Computed values

compound, space group, system, experiment, functional, result
Ca3LiO6Pt, "R-3c, #167", -, -, r2SCAN meta-GGA, ρ 5.27 g cm⁻³; atomization energy per atom 5.08 eV per atom; total density of states (TDOS) at E_F 0.376 per eV per atom
Cd2O12PdPtSm4, "P-1, #2", -, -, r2SCAN meta-GGA, ρ 8.48 g cm⁻³; energy relative to competing phases 16 meV atom⁻¹
NaO3Pa, "P4/nmm, #129", -, -, r²SCAN+rVV10, ρ 8.16 g cm⁻³; energy relative to competing phases 72 meV atom⁻¹; atomization energy per atom 6.59 eV per atom
Bi4CaO9, "P2/c, #13", -, -, r²SCAN+rVV10, ρ 8.38 g cm⁻³; energy relative to competing phases 25 meV atom⁻¹; atomization energy per atom 4.20 eV per atom
Mo3Se4, R-3, -, density 6.8 g/cm³ (X-ray density from lattice parameters), r²SCAN+rVV10, ρ 6.70 g cm⁻³; energy relative to competing phases 55 meV atom⁻¹; atomization energy per atom 4.71 eV per atom; total density of states (TDOS) at E_F 0.66 per eV per atom
AuCd6O24ScTi7Zr, "R3, #146", -, -, r2SCAN meta-GGA, ρ 6.01 g cm⁻³; atomization energy per atom 5.63 eV per atom
LaP2Pt6Sr, "P4/nmm, #129", -, -, r2SCAN meta-GGA, ρ 13.10 g cm⁻³; energy relative to competing phases -2 meV atom⁻¹; atomization energy per atom 5.70 eV per atom; total density of states (TDOS) at E_F 0.41 per eV per atom
Ti2Mo2Al, R-3m, -, -, r2SCAN meta-GGA, ρ 6.53 g cm⁻³; energy relative to competing phases 148 meV atom⁻¹; atomization energy per atom 5.00 eV per atom; total density of states (TDOS) at E_F 1.12 per eV per atom
Ra2PdHO2, Immm, -, -, r²SCAN+rVV10, ρ 8.99 g cm⁻³; energy relative to competing phases 84 meV atom⁻¹; atomization energy per atom 4.35 eV per atom; total density of states (TDOS) at E_F 0.07 per eV per atom
In20Ni11Y4, "C2/m, #12", -, -, r2SCAN meta-GGA, ρ 8.31 g cm⁻³; energy relative to competing phases 11 meV atom⁻¹; atomization energy per atom 3.66 eV per atom; total density of states (TDOS) at E_F 0.38 per eV per atom
NaMgN, P4/nmm, -, -, r2SCAN meta-GGA, ρ 2.51 g cm⁻³; atomization energy per atom 2.97 eV per atom
Hf5N8RbSc2, "R-3m, #166", -, -, DFT-LDA, ρ 10.20 g cm⁻³; energy relative to competing phases 13 meV atom⁻¹; total density of states (TDOS) at E_F 0.19 per eV per atom
AlBiO6Te, "P312, #149", -, -, r2SCAN meta-GGA, ρ 6.81 g cm⁻³; energy relative to competing phases -12 meV atom⁻¹; atomization energy per atom 4.63 eV per atom
AsP3Zr5, "Cm, #8", -, -, r2SCAN meta-GGA, ρ 5.70 g cm⁻³; energy relative to competing phases 155 meV atom⁻¹; atomization energy per atom 5.89 eV per atom; total density of states (TDOS) at E_F 0.48 per eV per atom
BiC6N12Y3, "R3, #146", -, -, r2SCAN meta-GGA, ρ 3.25 g cm⁻³; energy relative to competing phases 65 meV atom⁻¹; atomization energy per atom 5.99 eV per atom
Ca2La3Si3, "P6_3/mcm, #193", -, -, DFT (PBEsol), ρ 4.36 g cm⁻³; energy relative to competing phases 76 meV atom⁻¹; total density of states (TDOS) at E_F 0.44 per eV per atom
AuGe7O48V16, "P1, #1", -, -, r²SCAN+U, ρ 5.13 g cm⁻³; energy relative to competing phases 80 meV atom⁻¹
CaGa2SiO6, P-1, -, -, r2SCAN meta-GGA, ρ 4.50 g cm⁻³; energy relative to competing phases 12 meV atom⁻¹; atomization energy per atom 5.63 eV per atom
potassium niobate, "P2_1/c, #14", -, KNbO3 (perovskite type): density 4.62 g/cm³ (X-ray cell volume), DFT (PBEsol), ρ 3.76 g cm⁻³; energy relative to competing phases 34 meV atom⁻¹
AlSiTc, "I4mm, #107", -, -, r2SCAN meta-GGA, ρ 6.34 g cm⁻³; atomization energy per atom 5.51 eV per atom
BiCu4Na2O8, "Ibam, #72", -, -, r²SCANh, ρ 5.82 g cm⁻³; energy relative to competing phases 66 meV atom⁻¹
potassium bismuthate, "Pnma, #62", -, -, BEEF-vdW, ρ 5.62 g cm⁻³; energy relative to competing phases 79 meV atom⁻¹
ZnAl2O4 spinel, Fd-3m, -, "density 4.55 g/cm³ (gahnite, specific gravity of mineral)", r²SCAN+rVV10, ρ 4.65 g cm⁻³; energy relative to competing phases -66 meV atom⁻¹; atomization energy per atom 5.88 eV per atom
calcium orthotellurate, "Pna2_1, #33", no spin, -, r²SCAN+rVV10, ρ 4.16 g cm⁻³; atomization energy per atom 5.24 eV per atom